Calculated properties

compound, system, method, remark, initial-state O 1s core-level binding energy shift relative to the O average in the defect-free film [eV], "O 1s binding energy shift in the initial-state approximation, relative to the same atom without the defect [eV]"
amorphous InGaZnO4 cooled from the melt at 270 K/ps, "O atom (bonded to 2 In and 2 Zn; to 2 In and 1 Zn without the defect; 2.51 Å from the defect) at interstitial H (charge -1; as H on metal; nearest metals Zn at 1.7 Å, In at 2.0 Å, Zn at 2.1 Å, Ga at 2.7 Å and Ga at 3.4 Å)", r²SCAN, "not checked against measurements; a learned potential made the glass; usually not the lowest form at this charge; without the cell's charged background, about 0.2 eV higher per unit of positive charge; with the core hole its sign may differ", -0.41, 0.01